K1 P2 S6 Y1 (P1̄, No. 2) by r²SCAN => electron DOS effective mass 1.5 m0, Nc at 300 K 4.6e+19 cm⁻³, E_CB2 − E_CB1 0.35 eV, hole effective mass 1.8 m0, hole density-of-states effective mass 2.9 m0, effective density of states in the valence band at 300 K 1.2e+20 cm⁻³